{"compound": "CdSnSbBi", "space_group": "Pmm2", "system": "-3% biaxial strain in the (100) plane", "method": "LDA", "remark": "doubtful: it relaxed to a cell whose proportions differ from the given one's by over 8%", "average volume per atom [Å³/atom]": 26.5}
{"compound": "Li4NbO4", "space_group": "I4/m, #87", "method": "PET-OMat-S (machine-learned potential)", "average volume per atom [Å³/atom]": 11.0}
{"compound": "Zn2AsBr", "space_group": "R3m", "method": "PBE+D3(BJ)", "average volume per atom [Å³/atom]": 25.0}
{"compound": "HfVSi2", "space_group": "Pmmm", "method": "PET-MAD-S 1.6 (machine-learned potential)", "average volume per atom [Å³/atom]": 15.1}